DFT results

* VRe4N3 in P-6m2: r2SCAN net spin moment 0.00 μB/atom
* Tl3Au5S4 in R-3m: r2SCAN net spin moment 0.00 μB/atom
* Ga2AlN3 in P3m1: r2SCAN net spin moment 0.00 μB/atom
* Sn2WSe2 in P6_3/mmc: rev-vdW-DF2 net spin moment 0.00 μB/atom
* Ta3Nb3V2Ir8Ge8 in Pm: r2SCAN net spin moment 0.00 μB/atom
* SrGeO3 in Pm-3m: HSE06 net spin moment 0.00 μB/atom
* MgBeBN in P63/mmc: r2SCAN net spin moment 0.00 μB/atom
* OsPt7BeSi3 in R3m: r2SCAN net spin moment 0.00 μB/atom
* ZnGa4As4S in R3m: r2SCAN net spin moment 0.00 μB/atom
* HfTaCN in R3m: r2SCAN net spin moment 0.00 μB/atom
* Zn4ZrTi3N8 in P3m1: r2SCANh net spin moment 0.00 μB/atom
* Zr3O4 in Amm2: PBEsol net spin moment 0.00 μB/atom